Q: What does HSE06 give for Lu2B4O9 in P-1?
A: The mean atomic volume is 8.9 Å^3/atom.

Q: What does r2SCAN+U give for NaFe5O8 in R3m?
A: The mean atomic volume is 11.0 Å^3/atom.

Task: estimate the HSE06 result for K2AlH5 in P4/mmm.
Answer: mean atomic volume 15.5 Å^3/atom

Task: estimate the r2SCAN+U result for K4Co2Ta2O11 in R-3m.
Answer: mean atomic volume 14.3 Å^3/atom